{"compound": "YGaN₂", "space_group": "P3m1, no. 156", "system": "+2.4% isotropic strain within the (0001) plane", "method": "r2SCAN", "remark": "doubtful: it includes the strain energy of another functional's geometry", "strain energy [meV/atom]": 5.900}
{"compound": "PtNi₄Zn₅", "space_group": "C2/m, no. 12", "system": "+1.5% [100] uniaxial strain", "method": "PBE", "remark": "doubtful: it includes the strain energy of another functional's geometry", "strain energy [meV/atom]": -1.152}
{"compound": "ZnCr₂O₄", "space_group": "I4₁/amd, no. 141", "system": "+1.5% isotropic strain within the (001) plane", "method": "PET-OMat-S (machine-learned potential)", "remark": "doubtful", "strain energy [meV/atom]": 3.859, "average in-plane stress (tensile positive) [GPa]": 3.641}
{"compound": "TiV2NbO8", "space_group": "Cmm2", "system": "-1% uniaxial strain along [001]", "method": "PET-OMat-S (machine-learned potential)", "strain energy [meV/atom]": 0.817, "uniaxial normal stress (compression negative) [GPa]": -2.478}
{"compound": "Hg2SSe", "space_group": "Cm", "system": "-1.2% biaxial strain in the (001) plane", "method": "LDA", "strain energy [meV/atom]": 1.536, "average in-plane stress (tensile positive) [GPa]": -0.779}
{"compound": "orthorhombic perovskite BaZrS₃", "system": "+2% isotropic strain within the (100) plane", "method": "r2SCAN", "strain energy [meV/atom]": 5.120, "average in-plane stress (tensile positive) [GPa]": 1.652}
{"compound": "CrSe₂", "system": "isolated sheet, in-plane uniaxial ε = +4%, ⊥ shortest lattice translation, other dimensions kept constant", "method": "SevenNet-l3i5 (machine-learned potential)", "strain energy [meV/atom]": 6.816, "2D uniaxial stress σ (positive in tension) [N/m]": 1.508}
{"compound": "AlBNP", "space_group": "P6̄m2, no. 187", "system": "-2.4% isotropic strain within the (0001) plane", "method": "PBE+D3(BJ)", "strain energy [meV/atom]": 32.61, "average in-plane stress (tensile positive) [GPa]": -16.30}